First-principles data

Task: estimate the r2SCAN with HSE06's shift result for amorphous Hf0.52Al0.39Zr0.09O0.88N0.61 (remark: a learned potential made the glass).
Answer: computed E_Tauc 3.51 eV and real part of the refractive index at 633 nm 2.225

Task: estimate the r2SCAN+rVV10 result for amorphous In2O3-Ga2O3-SnO2 (molar ratio 40:26.7:33.3) (remark: a learned potential made the glass).
Answer: material density 6.408 g/cm3, Young's modulus of elasticity 120 GPa, average cation coordination number 5.42, mean nearest-neighbour bond distance 2.069 Å and formation energy per atom (E_form) -1.85 eV per atom

Q: What does r²SCAN give for amorphous Si0.53Al0.29Y0.18O1.61N0.1 (remark: a learned potential made the glass)?
A: The formation energy per atom (ΔEf) is -2.987 eV per atom.

Q: What does r²SCAN give for amorphous ZrO2–HfO2–Nb2O5 (60 mol% ZrO2, 34.7 mol% HfO2, 5.3 mol% Nb2O5) (remark: a learned potential made the glass)?
A: The low-frequency dielectric constant is 21.6.